First-principles data

compound	symmetry	functional	result
hexagonal B2 Ir3 Zr1	P6/mmm, #191	r2SCAN meta-GGA	orbital-resolved DOS at E<sub>F</sub> for Zr 4d (eV⁻¹ per Zr atom) 0.49; orbital-resolved DOS at E<sub>F</sub> for Ir 5d (eV⁻¹ per Ir atom) 0.38; orbital-resolved DOS at E<sub>F</sub> for B 2p (eV⁻¹ per B atom) 0.12
In5Ga4	C2/m	r2SCAN meta-GGA	orbital-resolved DOS at E<sub>F</sub> for In 5s (eV⁻¹ per In atom) 0.11; orbital-resolved DOS at E<sub>F</sub> for In 5p (eV⁻¹ per In atom) 0.27; orbital-resolved DOS at E<sub>F</sub> for Ga 4s (eV⁻¹ per Ga atom) 0.081; orbital-resolved DOS at E<sub>F</sub> for Ga 4p (eV⁻¹ per Ga atom) 0.30
hexagonal Co1 Ir1 Nb1	P6<sub>3</sub>/mmc, #194	r2SCAN meta-GGA	orbital-resolved DOS at E<sub>F</sub> for Nb 4d (eV⁻¹ per Nb atom) 0.40; orbital-resolved DOS at E<sub>F</sub> for Co 3d (eV⁻¹ per Co atom) 0.59; orbital-resolved DOS at E<sub>F</sub> for Ir 5d (eV⁻¹ per Ir atom) 0.49
orthorhombic Al1 Ga5 Sc2	Pbam, #55	r2SCAN meta-GGA	orbital-resolved DOS at E<sub>F</sub> for Sc 3d (eV⁻¹ per Sc atom) 0.56; orbital-resolved DOS at E<sub>F</sub> for Ga 4s (eV⁻¹ per Ga atom) 0.11; orbital-resolved DOS at E<sub>F</sub> for Ga 4p (eV⁻¹ per Ga atom) 0.22; orbital-resolved DOS at E<sub>F</sub> for Al 3p (eV⁻¹ per Al atom) 0.22
tetragonal C1 Cr1 Ga1 Mn2	P4/mmm, #123	r2SCAN meta-GGA	orbital-resolved DOS at E<sub>F</sub> for Cr 3d (eV⁻¹ per Cr atom) 0.77; orbital-resolved DOS at E<sub>F</sub> for Mn 3d (eV⁻¹ per Mn atom) 0.37; orbital-resolved DOS at E<sub>F</sub> for Ga 4s (eV⁻¹ per Ga atom) 0.012; orbital-resolved DOS at E<sub>F</sub> for Ga 4p (eV⁻¹ per Ga atom) 0.14; orbital-resolved DOS at E<sub>F</sub> for C 2p (eV⁻¹ per C atom) 0.085
tetragonal Ge2 Rh2 U1	I4/mmm, #139	r2SCAN meta-GGA	orbital-resolved DOS at E<sub>F</sub> for U 6d (eV⁻¹ per U atom) 0.59; orbital-resolved DOS at E<sub>F</sub> for U 5f (eV⁻¹ per U atom) 0.90; orbital-resolved DOS at E<sub>F</sub> for Rh 4d (eV⁻¹ per Rh atom) 0.72; orbital-resolved DOS at E<sub>F</sub> for Ge 4s (eV⁻¹ per Ge atom) 0.016; orbital-resolved DOS at E<sub>F</sub> for Ge 4p (eV⁻¹ per Ge atom) 0.25
monoclinic As4 Ni3 Pd1 Ti2 Zr1	Pm, #6	r2SCAN meta-GGA	orbital-resolved DOS at E<sub>F</sub> for Zr 4d (eV⁻¹ per Zr atom) 0.23; orbital-resolved DOS at E<sub>F</sub> for Ti 3d (eV⁻¹ per Ti atom) 0.39; orbital-resolved DOS at E<sub>F</sub> for Ni 3d (eV⁻¹ per Ni atom) 0.18; orbital-resolved DOS at E<sub>F</sub> for Pd 4d (eV⁻¹ per Pd atom) 0.076; orbital-resolved DOS at E<sub>F</sub> for As 4s (eV⁻¹ per As atom) 0.004; orbital-resolved DOS at E<sub>F</sub> for As 4p (eV⁻¹ per As atom) 0.064
CaCu2ZnGa	Imm2	r2SCAN meta-GGA	orbital-resolved DOS at E<sub>F</sub> for Ca 3d (eV⁻¹ per Ca atom) 0.44; orbital-resolved DOS at E<sub>F</sub> for Cu 3d (eV⁻¹ per Cu atom) 0.10; orbital-resolved DOS at E<sub>F</sub> for Zn 3d (eV⁻¹ per Zn atom) 0.011; orbital-resolved DOS at E<sub>F</sub> for Ga 4s (eV⁻¹ per Ga atom) 0.055; orbital-resolved DOS at E<sub>F</sub> for Ga 4p (eV⁻¹ per Ga atom) 0.73
VPd9Bi2	P4/mmm	r2SCAN meta-GGA	orbital-resolved DOS at E<sub>F</sub> for V 3d (eV⁻¹ per V atom) 2.03; orbital-resolved DOS at E<sub>F</sub> for Pd 4d (eV⁻¹ per Pd atom) 0.42; orbital-resolved DOS at E<sub>F</sub> for Bi 6s (eV⁻¹ per Bi atom) 0.038; orbital-resolved DOS at E<sub>F</sub> for Bi 6p (eV⁻¹ per Bi atom) 0.80
tetragonal Ga2 Pd5 Sn1	I4/mcm, #140	r2SCAN meta-GGA	orbital-resolved DOS at E<sub>F</sub> for Pd 4d (eV⁻¹ per Pd atom) 0.23; orbital-resolved DOS at E<sub>F</sub> for Ga 4s (eV⁻¹ per Ga atom) 0.056; orbital-resolved DOS at E<sub>F</sub> for Ga 4p (eV⁻¹ per Ga atom) 0.35; orbital-resolved DOS at E<sub>F</sub> for Sn 5s (eV⁻¹ per Sn atom) 0.074; orbital-resolved DOS at E<sub>F</sub> for Sn 5p (eV⁻¹ per Sn atom) 0.41
rhombohedral P1 Si3 Te4 Y8	R-3m, #166	r²SCAN+rVV10	orbital-resolved DOS at E<sub>F</sub> for Y 4d (eV⁻¹ per Y atom) 0.28; orbital-resolved DOS at E<sub>F</sub> for Si 3p (eV⁻¹ per Si atom) 0.080; orbital-resolved DOS at E<sub>F</sub> for P 3p (eV⁻¹ per P atom) 0.031; orbital-resolved DOS at E<sub>F</sub> for Te 5s (eV⁻¹ per Te atom) 0.001; orbital-resolved DOS at E<sub>F</sub> for Te 5p (eV⁻¹ per Te atom) 0.045
LaZrNi2As2	P-3m1	r2SCAN meta-GGA	orbital-resolved DOS at E<sub>F</sub> for La 5d (eV⁻¹ per La atom) 1.20; orbital-resolved DOS at E<sub>F</sub> for La 4f (eV⁻¹ per La atom) 0.079; orbital-resolved DOS at E<sub>F</sub> for Zr 4d (eV⁻¹ per Zr atom) 1.19; orbital-resolved DOS at E<sub>F</sub> for Ni 3d (eV⁻¹ per Ni atom) 0.40; orbital-resolved DOS at E<sub>F</sub> for As 4s (eV⁻¹ per As atom) 0.006; orbital-resolved DOS at E<sub>F</sub> for As 4p (eV⁻¹ per As atom) 0.13